Crystal & Space group & Functional & Result \\
\hline
K$_3$FeCl$_5$ & I422 & r²SCAN+U+rVV10 & volume 26.9 Å³ per atom \\
BaAgSb & P6$_3$/mmc & r²SCAN+rVV10 shifted to the HSE06 gap & computed onset above band gap 0.64 eV; onset of direct absorption at 10 per μm 1.93 eV; direct absorption at 589 nm 25 per μm; efficiency of an ideal solar cell 0.5 μm thick by direct absorption 9.0 % \\
CmNbO$_4$ & P2/c & DFT-r2SCAN & largest spin moment within a sphere 6.44 μB \\
LaAuOSe & P2$_1$ & r²SCAN+rVV10 & mean Bader charge (La) 2.05 e; mean Bader charge (Au) -0.05 e; mean Bader charge (O) -1.35 e; mean Bader charge (Se) -0.65 e \\
Ca5Al2Sb6 & Pbam & r²SCAN+rVV10 shifted to the HSE06 gap & computed onset above band gap 0.44 eV; onset of direct absorption at 10 per μm 1.97 eV; direct absorption at 589 nm 12 per μm; efficiency of an ideal solar cell 0.5 μm thick by direct absorption 16.1 % \\
Y4ScRu5 & P4/mmm & DFT-r2SCAN & computed band gap 0.00 eV \\
YNi$_8$In$_3$ & R3m & DFT-r2SCAN & field gradient Vzz (Y) -1.54 ×10²¹ V/m²; field gradient's asymmetry (Y) 0.00 \\
LaMg$_2$AuIn & I4mm & DFT-r2SCAN & resistivity times mean free path along worst axis 17.7 ×10⁻¹⁶ Ω m² \\
La$_3$Au$_4$Si$_4$ & Immm & DFT-r2SCAN & mean Bader basin volume (La) 21.9 Å³; mean Bader basin volume (Au) 24.7 Å³; mean Bader basin volume (Si) 18.3 Å³ \\
Cu$_2$CrO$_4$ & I4$_1$/amd & r²SCAN+U & mean Bader charge (Cu) 1.21 e; mean Bader charge (Cr) 2.03 e; mean Bader charge (O) -1.11 e \\
Sr$_5$Nb$_5$O$_{17}$ & Pnnm & DFT-r2SCAN & mean Bader basin volume (Sr) 16.5 Å³; mean Bader basin volume (Nb) 9.3 Å³; mean Bader basin volume (O) 14.2 Å³ \\
LaPt$_3$B & Imma & DFT-r2SCAN & states at Fermi level with spin-orbit coupling 0.55 per eV per atom; cohesive energy with spin-orbit coupling 5.99 eV/atom \\
Fr$_3$AuI$_6$ & Immm & r²SCAN+rVV10 & electrons per atom (filled shells, Au 5d) 9.4; band centre from the valence band top (filled shells, Au 5d) -4.25 eV; electrons per atom (filled shells, I 5p) 5.4; band centre from the valence band top (filled shells, I 5p) -1.17 eV \\
BeAlH5 & P21 & DFT-r2SCAN & electron mass (at 12° from c) 0.73 m_e; electron mass (at 12° from the normal to the bc plane) 2.2 m_e; electron mass (along b) 2.7 m_e \\
Ni$_5$Zn$_3$ & Cmmm & DFT-r2SCAN & interband ε2 (0.5 eV) 99; interband ε2 (0.75 eV) 65; interband ε2 (1 eV) 46; interband ε2 (1.25 eV) 38; interband ε2 (1.5 eV) 27; interband ε2 (2 eV) 17 \\
Hg$_3$HfSe$_2$Cl$_6$ & P$\bar{3}$m1 & r²SCAN+rVV10 shifted to the HSE06 gap & onset of direct absorption at 1 per μm 4.30 eV; computed onset above band gap 0.19 eV; onset of direct absorption at 10 per μm 4.64 eV; direct absorption at 589 nm 0.00 per μm; efficiency of an ideal solar cell 0.5 μm thick by direct absorption 0.0 % \\